Computed values

- rhombohedral MoS2, -1.5% [11-20] uniaxial strain: r²SCAN+D3(BJ) energy relative to the unstrained cell 2.936 meV/atom, uniaxial stress, positive in tension -3.442 GPa
- AgPbSeF in P4/nmm, no. 129, (001) in-plane biaxial strain of -1%: r²SCAN energy relative to the unstrained cell 1.118 meV/atom, mean in-plane stress, positive in tension -0.899 GPa